Simulation summary

SiO2(101) (α-cristobalite, 4.9 single silanols/nm²), band of the Si-O stretch of OH bonded to Ru and Si (one mode per cell) at the reacting site after the step O-Ru(C5H5)(CO)2* + H2O → O-Ru(OH)(CO)2* + CpH (earlier: RuCpEt(CO)2 binds at O-H and loses Et as C2H6), 1.6 nm² surface cell
functional: r2SCAN+rVV10
remark: such values missed their lab check in r2SCAN+rVV10; the product may have lower forms
harmonic frequency: 833 cm^-1